Computed values

According to DFT-r2SCAN, hexagonal TaCo3 in P63/mmc has a lattice parameter a of 5.114 angstrom, a length of lattice vector c of 4.115 angstrom, a theoretical density of 12.74 g/cm^3 and a mean distance to the closest neighbouring atom of 2.456 angstrom. Experiment gives TaCo3 (α, Cu3Au type, Pm-3m) a density of 12.25 g/cm³ (X-ray density, metastable phase, X-ray diffraction).
According to RS-DDH, pyrite-type ZnO2 (+3% [111] uniaxial strain, lateral dimensions fixed) has a calculated min. direct gap of 5.105 eV.
According to DFT-PBEsol, trigonal W2Mo2CrN5 in P3m1 has a near-Fermi-level density of states (DOS, window half-width ≈ 0.4 eV) of 0.628 states/eV per atom.
At the DFT-HSE06 level, Zn2SnTe3 in P-3m1 shows a bulk modulus B of 54 GPa.
At the DFT-r2SCAN level, orthorhombic TaNi3 in Pmmn (ε_[100] = -1%, uniaxial) shows a maximum distance from Ni to its first-shell neighbors of 2.696 angstrom and a ⟨ε⊥⟩ of 0.288 %.
At the DFT-r2SCAN level, Hf2AlC in P63/mmc (on the lattice of Ta2AlC) shows a C33 of 404.7 GPa, a C44 of 158.2 GPa, a Poisson's ratio (Voigt–Reuss–Hill average) of 0.256, a polycrystalline longitudinal sound velocity of 6.178 km s⁻¹, a transverse acoustic velocity vT in polycrystalline form of 3.536 km s⁻¹ and a θD from the mean sound velocity of 482.3 K.
According to DFT-PBEsol, monoclinic Li3SbO4 in C2/m has a mean distance d_avg of the 6 nearest atoms from the Sb site of 2.016 angstrom.
At the DFT-r2SCAN level, cubic CaVO3 (remark: doubtful: the smearing may have much effect on the result) shows a net magnetization of 0.20 μB/atom.